crystal; space group; system; method; result
MgNi₄As₂; P4₂/mnm, no. 136; -; DFT (PBEsol); "volumetric mass density 7.38 g cm⁻³; formation energy with respect to competing phases 18 meV per atom; total DOS at the Fermi energy 0.51 per eV per atom"
SrLu₂S₄; Pnma, no. 62; -; r2SCAN meta-GGA; E_form -2.4 eV per atom
(101)-oriented MgCoNi surface; Imma, no. 74; -; r2SCAN meta-GGA; surface formation energy 1.8 J/m2
Bi₂MgMnO₆; P2₁/c, no. 14; -; r2SCAN meta-GGA; bulk modulus B_0 127 GPa
(10-10)-oriented Co₂Al₅ surface; P6₃/mmc, no. 194; non-spin-polarized; r2SCAN meta-GGA; E_vac − E_F 4.4 eV
Sr₂VCl₆; P2₁/c, no. 14; -; r2SCAN meta-GGA; E_form -2.5 eV per atom
Ti₂VO₄; C2/c, no. 15; -; r2SCAN+U; E_form -2.8 eV per atom
Ra₅Ta₄O₁₅; P-3m1, no. 164; -; r2SCAN meta-GGA; lattice thermal conductivity along the most conductive direction at 300 K (BTE, r2SCAN) 3.09 W m⁻¹ K⁻¹
YVO4; I41/amd; temperature: 900, bands: hse06, carriers: electrons, doping: 19; derived from AMSET without the carriers' screening of phonons (r2SCAN's bands fitted to HSE06's, with spin-orbit coupling), and from the phonons' Boltzmann equation (r2SCAN); figure of merit zT at 900 K and optimal electron doping, with κ_l scaled from its 300 K value 0.066
Cs₆ReAs₄; P6₃mc, no. 186; -; r2SCAN+rVV10; calculated band gap E_g 0.0 eV
BaY₂(SeO₃)₄; P-1, no. 2; gap: HSE06, wavelength: 589, thickness: 500; r2SCAN meta-GGA; calculated Kane energy E_P of the lowest direct interband transition 0.56 eV
cerussite (PbCO₃); Pnma, no. 62; -; AMSET without the carriers' screening of phonons (r2SCAN's bands fitted to HSE06's, with spin-orbit coupling); "Fröhlich scattering fraction for electrons in the impurity-free crystal at 600 K 99 %; n-type power factor anisotropy at 600 K (AMSET, best-axis peak over worst-axis value at the same doping) 1.9; AMSET power factor at 600 K and optimal electron doping along the most favourable axis 1.2 μW/(cm K²); electrical conductivity at an electron concentration of 10¹⁹ cm⁻³ and 600 K (AMSET) 4 S/cm; electron mobility at n = 10¹⁹ cm⁻³ and 600 K (AMSET) 3 cm²/Vs"